Calculations on the (001) surface of monoclinic calcium platinum germanide (CaPtGe) (space group P21/c, #14) (7.0 Å slab) with GGA-PBEsol yield a calculated band gap of 0.00 eV. Calculations on trigonal magnesium boride (Mg2B) (space group P-3m1, #164) with rVV10 yield a calculated band gap of 0.00 eV. Calculations on tetragonal intermetallic Cd4Zr3ScBi4 (space group I-42m, #121) with r2SCAN meta-GGA yield a calculated band gap of 0.00 eV. Calculations on orthorhombic SnGeC2 (space group Amm2, #38) with HSE06 hybrid DFT yield a calculated band gap of 0.68 eV.